First-principles data

| Compound | Symmetry | Case | Functional | Remark | Result |
|---|---|---|---|---|---|
| trigonal Al6RuSi2 | P31m | neutral point defect Al(Si), 27-atom cell | r²SCAN | - | density of states within about 0.4 eV of the Fermi level 0.297 states/eV per atom |
| cubic VHf3C4 | Pm-3m | neutral point defect v(C) (next to 6 Hf), 32-atom cell | HSE | - | density of states within about 0.4 eV of the Fermi level 0.293 states/eV per atom |
| Mg2CdS2Se | Cmc21 | (010) surface, 7.1 Å film | GGA-PBEsol | - | electron affinity 3.77 eV |
| triclinic MnAsSeS3 | P-1 | - | LDA | - | net magnetic moment 0.34 μB/atom |
| hexagonal Mn5Si3 | P63/mcm | point defect Sb(Si), 16.7% Sb | r²SCAN | doubtful: the cells may be in different spin or electronic states, so their differences needn't come from the stated change | density of states within about 0.4 eV of the Fermi level 0.438 states/eV per atom; net spin moment of the cell 28.71 μB |
| rhombohedral Pd3IrAs8 | R-3 | point defect P(As) (next to 1 As and 3 Pd), 1 in 16 | N12 | doubtful: it includes the strain energy of another functional's geometry | substitution energy 0.02 eV |
| Li2CdSiS4 | I-4 | (100) surface, 8.4 Å film | r²SCAN | - | surface energy 0.61 J/m2 |
| CdHg2Zn2Se5 | Imm2 | (010) surface, 6.3 Å film | HISS | - | electron affinity 4.03 eV |
| InSb3Se6 | P21/m | (010) surface, 8.2 Å film | HSEsol | - | calculated band gap 1.62 eV |
| Cd2Sn4SeS5 | Amm2 | - | rev-vdW-DF2 | - | calculated band gap 0.00 eV |
| tetragonal RhIr4Nb5(101) | P4/mmm | 8.4 Å film | optB88-vdW | - | work function 4.04 eV |
| tetragonal Ru4NbTi3 | P4/mmm | neutral point defect B(i), 32-atom cell | r2SCAN+SOC | - | density of states within about 0.4 eV of the Fermi level 0.366 states/eV per atom |
| monoclinic CuScCaSe3(010) | P21/m | 7.7 Å film | HISS | - | calculated band gap 2.82 eV |
| monoclinic InLaSr2Te4 | P2/m | neutral point defect In(Te) (next to 2 In, 1 La and 3 Sr), 32-atom cell, from the pure elements | HSE | doubtful: it includes the strain energy of another functional's geometry | formation energy 3.77 eV |
| V4Co4SiGe3 | P-43m | - | GGA-PBEsol | - | formation energy -0.49 eV/atom |
| B2 PdAl | Pm-3m | - | optB88-vdW | - | density of states within about 0.4 eV of the Fermi level 0.335 states/eV per atom |
| ZnNaKSe2 | - | (001) thin film, about 8 Å thick (on the ordered crystal's own axes), with Te for the outermost Se | HISS | - | electron affinity 2.45 eV |
| triclinic Pt3K6Ge2C16N18 | P1 | far pair | PET-OMAD-S (machine-learned potential) | - | interaction energy of the pair (negative for attraction) -1.356 eV |
| lanthanum dititanate | - | (110) thin film, about 12 Å thick (on the ordered crystal's own axes), with S for the outermost O | GGA-PBEsol | - | mean distance to the nearest neighbour 1.931 Å; height between the outermost atoms 11.46 Å; distance from a replaced site to the nearest atom of the rest of the film 2.296 Å |
| orthorhombic Al3Ga2Sc3P8 | Cmm2 | neutral point defect V(Sc) (site 2 of 2), 32-atom cell | r²SCAN | doubtful: the cell, or its vacuum, may be too small for this result | calculated widest gap near the Fermi level 0.364 eV; calculated gap between filled and empty levels 0.000 eV |
| triclinic Al2Ga2In2AsSb5 | P1 | - | r2SCANh | - | calculated band gap 1.03 eV |
| orthorhombic Sc3Se2S | Immm | - | GGA-PBEsol | - | density of states within about 0.2 eV of the Fermi level 0.521 states/eV per atom |
| Hf2TaNbC4 | I4/mmm | Si substituting for C (next to 4 Hf, 1 Nb and 1 Ta), 1 in 16 | HSE | - | density of states within about 0.4 eV of the Fermi level 0.236 states/eV per atom |
| hexagonal Zn6Au6Ca | P6/mmm | neutral point defect N(i), 39-atom cell | GGA-PBEsol | - | density of states within about 0.4 eV of the Fermi level 0.310 states/eV per atom |